[PET-OMAD-S (machine-learned potential)] rhombohedral ZrMoN₂ (No. 166): lowest Γ-point phonon frequency excluding acoustic modes (imaginary reported as negative) = 161.8 cm-1